Calculated properties

LiZr2Si2 [P4/mbm] was studied in GGA-PBE, where its shear modulus G equals 78 GPa and its tensile modulus equals 189 GPa.
Co2(PO4)(OH) [Cc] was studied in r²SCAN, where its decomposition energy ΔE_d (compound minus competing phases) equals 56 meV atom⁻¹.